Computed values

| compound | symmetry | functional | remark | result |
|---|---|---|---|---|
| CsSbP2S6 | P3 | r²SCAN+rVV10 | - | density 2.75 g/cm³; energy above competing phases 44 meV/atom; cohesive energy 3.47 eV/atom |
| barium calcium magnesium telluride (BaCaMgTe3) | Cmcm | r²SCAN | - | magnetic moment 0.00 μB/atom |
| Ca2Zn3Al5 intermetallic | Ibam | r²SCAN | - | volume 19.4 Å³/atom |
| magnesium sulfide (MgS2) | Pa-3 | HSE | - | computed band gap 3.53 eV |
| Bi2Ti3O9 | P3c1 | r²SCANh | without LO-TO splitting | highest zone-center phonon 859 cm-1 |
| Be3PoTe2 | Cmc21 | r²SCAN+rVV10 | - | lattice thermal conductivity in its best direction at 300 K by the Boltzmann equation in r2SCAN 30.52 W/(m K) |
| copper oxide (Cu64O) | Amm2 | r²SCAN | - | density 9.09 g/cm³; energy above competing phases 31 meV/atom; cohesive energy 3.87 eV/atom; states at Fermi level 0.27 per eV per atom |
| TiVO4 | Cm | r²SCAN+U | - | largest atomic moment 0.76 μB; magnetisation 0.17 T; lead of parallel spins over the best other order 2 meV per magnetic atom |